{"formula": "CsAu₂PO₄", "sg": "I-42m", "xc": "DFT-PBEsol", "formation energy [eV/atom]": -1.13}
{"formula": "Ga₂TeS", "sg": "P-6m2", "case": "P3m1 chemical order, 0% hetero-pairs", "xc": "PET-OMAD-S+D3(BJ) (machine-learned potential)", "formation energy [eV/atom]": -0.43}
{"formula": "Ti6SnBi2", "sg": "P-62m", "xc": "PET-OMat-S (machine-learned potential)", "formation energy [eV/atom]": -0.13}
{"formula": "MoNi₃", "sg": "Pmmn", "xc": "PET-OMat-S (machine-learned potential)", "formation energy [eV/atom]": -0.10}
{"formula": "Pb₃BeS₄", "sg": "P4/mmm", "xc": "optB88-vdW", "remark": "doubtful: it includes the strain energy of another functional's geometry", "formation energy [eV/atom]": -0.56}
{"formula": "Ta₆Nb₆PdPt₃", "sg": "R3", "xc": "OFR2", "remark": "doubtful: it includes the strain energy of another functional's geometry", "formation energy [eV/atom]": -0.36}
{"formula": "sodium oxide", "sg": "P4₂/mnm", "xc": "SevenNet-l3i5 (machine-learned potential)", "formation energy [eV/atom]": -1.18, "observed": "Na2O (C1 type, Fm-3m): formation enthalpy -430.6 kJ/mol (298 K)"}
{"formula": "NbRuMo₄", "sg": "Cmmm", "xc": "SevenNet-0 (machine-learned potential)", "formation energy [eV/atom]": -0.11}
{"formula": "CoNi₂Al₃", "sg": "P4/mmm", "xc": "WC", "remark": "doubtful: it includes the strain energy of another functional's geometry", "formation energy [eV/atom]": -0.64}
{"formula": "Mn₂ZnGa", "sg": "P4/mmm", "xc": "MS-B86bl", "remark": "doubtful: it includes the strain energy of another functional's geometry", "formation energy [eV/atom]": -0.14}
{"formula": "Fe5Pb", "sg": "P4/mmm", "xc": "AM05", "remark": "doubtful: it includes the strain energy of another functional's geometry", "formation energy [eV/atom]": 0.33}
{"formula": "TiCo₅", "sg": "F-43m", "xc": "vdW-DF-cx", "remark": "doubtful: it includes the strain energy of another functional's geometry", "formation energy [eV/atom]": -0.12}